With PBE, we obtain for ScLuAlInO6 (R3) (remark: doubtful) a hole effective mass mh* harmonically averaged over directions of 2.136 mₑ.
With PBE, we obtain for trigonal Mg3SSeTe (P3m1, #156) (-1% strain applied along the [11-20] axis) a hole effective mass mh* harmonically averaged over directions of 0.469 mₑ, an elastic strain energy of 0.405 meV atom⁻¹ and a uniaxial tensile stress (negative in compression) of -0.460 GPa.